Simulation summary

Within r2SCAN+rVV10, 2H-molybdenum(IV) selenide (P63/mmc) is found to have a compliances at 0 K (S11 + S12) of 4.46 1/TPa, a compliances at 0 K (S13) of -1.06 1/TPa and a compliances at 0 K (S33) of 22.0 1/TPa.

Within DFT-r2SCAN, 8H-ZnS (P63mc) is found to have a compliances at 0 K (S11 + S12) of 6.26 1/TPa, a compliances at 0 K (S13) of -1.89 1/TPa and a compliances at 0 K (S33) of 8.04 1/TPa.

Within r2SCAN+U, nickel tantalate (NiTa2O6) (P42/mnm) is found to have a compliances at 0 K (S11 + S12) of 3.05 1/TPa, a compliances at 0 K (S13) of -1.14 1/TPa and a compliances at 0 K (S33) of 3.35 1/TPa.

AlB2-type chromium diboride (P6/mmm) was studied in DFT-r2SCAN, where its compliances at 0 K (S11 + S12) equals 1.48 1/TPa, its compliances at 0 K (S13) equals -0.24 1/TPa and its compliances at 0 K (S33) equals 2.65 1/TPa.

strontium oxyorthosilicate (Sr3SiO5) (P4/ncc) was studied in DFT-r2SCAN, where its compliances at 0 K (S11 + S12) equals 12.7 1/TPa, its compliances at 0 K (S13) equals -4.41 1/TPa and its compliances at 0 K (S33) equals 9.60 1/TPa.

alpha-Si3N4 (P31c) was studied in DFT-r2SCAN, where its compliances at 0 K (S11 + S12) equals 1.97 1/TPa, its compliances at 0 K (S13) equals -0.53 1/TPa and its compliances at 0 K (S33) equals 2.41 1/TPa.

Ba2CuF6 (Cmce) was studied in DFT-r2SCAN, where its compliances at 0 K (S11) equals 19.3 1/TPa, its compliances at 0 K (S22) equals 18.7 1/TPa, its compliances at 0 K (S33) equals 21.3 1/TPa, its compliances at 0 K (S12) equals -7.12 1/TPa, its compliances at 0 K (S13) equals -7.07 1/TPa and its compliances at 0 K (S23) equals -6.79 1/TPa.

Within DFT-r2SCAN, MnP-type palladium monogermanide is found to have a compliances at 0 K (S11) of 9.47 1/TPa, a compliances at 0 K (S22) of 15.9 1/TPa, a compliances at 0 K (S33) of 9.54 1/TPa, a compliances at 0 K (S12) of -6.46 1/TPa, a compliances at 0 K (S13) of -0.92 1/TPa and a compliances at 0 K (S23) of -6.32 1/TPa.

vanadium(II) sulfide (VS) (Cmcm) was studied in DFT-r2SCAN, where its compliances at 0 K (S11) equals 8.93 1/TPa, its compliances at 0 K (S22) equals 8.34 1/TPa, its compliances at 0 K (S33) equals 7.33 1/TPa, its compliances at 0 K (S12) equals -1.81 1/TPa, its compliances at 0 K (S13) equals -2.64 1/TPa and its compliances at 0 K (S23) equals -2.52 1/TPa.

Ba3 O9 W2 (R-3c) was studied in DFT-r2SCAN, where its compliances at 0 K (S11 + S12) equals 5.00 1/TPa, its compliances at 0 K (S13) equals -1.30 1/TPa and its compliances at 0 K (S33) equals 8.92 1/TPa.

Within DFT-r2SCAN, CuBe2GaSe4 (I-42m) is found to have a compliances at 0 K (S11 + S12) of 9.08 1/TPa, a compliances at 0 K (S13) of -4.41 1/TPa and a compliances at 0 K (S33) of 13.1 1/TPa.

Within DFT-r2SCAN, chalcopyrite silver aluminium diselenide is found to have a compliances at 0 K (S11 + S12) of 19.2 1/TPa, a compliances at 0 K (S13) of -14.2 1/TPa and a compliances at 0 K (S33) of 35.8 1/TPa.

magnesium boronitride (Mg3BN3) (P4/mmm) was studied in DFT-r2SCAN, where its compliances at 0 K (S11 + S12) equals 3.60 1/TPa, its compliances at 0 K (S13) equals -0.67 1/TPa and its compliances at 0 K (S33) equals 3.84 1/TPa.

Within DFT-r2SCAN, hexagonal Li2O2 (P63/mmc) is found to have a compliances at 0 K (S11 + S12) of 4.50 1/TPa, a compliances at 0 K (S13) of -0.26 1/TPa and a compliances at 0 K (S33) of 5.52 1/TPa.

B6 Nb5 (Cmmm) was studied in DFT-r2SCAN, where its compliances at 0 K (S11) equals 2.05 1/TPa, its compliances at 0 K (S22) equals 2.03 1/TPa, its compliances at 0 K (S33) equals 2.45 1/TPa, its compliances at 0 K (S12) equals -0.29 1/TPa, its compliances at 0 K (S13) equals -0.60 1/TPa and its compliances at 0 K (S23) equals -0.54 1/TPa.

ordered In0.5Al0.5P (P-4m2) was studied in DFT-r2SCAN, where its compliances at 0 K (S11 + S12) equals 8.79 1/TPa, its compliances at 0 K (S13) equals -4.60 1/TPa and its compliances at 0 K (S33) equals 13.7 1/TPa.